{"formula": "Cu", "sg": "Fm-3m", "case": "substitutional Ar on the Cu site at the 1/2⟨110⟩ edge dislocation, 1/2⟨110⟩(111) slip system, dislocation line along ⟨112⟩, one defect every 8.7 Å along the dislocation", "xc": "DFT-PBEsol", "Ar nearest-neighbour distance in bulk [Å]": 2.64, "Lowdin charge of Ar, bulk [e]": 0.20}
{"formula": "Mo", "sg": "Im-3m", "case": "substitutional Ar on the Mo site at the 1/2⟨111⟩ edge dislocation, 1/2⟨111⟩(110) slip system, dislocation line along ⟨112⟩, one defect every 7.7 Å along the dislocation", "xc": "DFT-PBEsol", "Ar nearest-neighbour distance in bulk [Å]": 2.73, "Lowdin charge of Ar, bulk [e]": 0.43}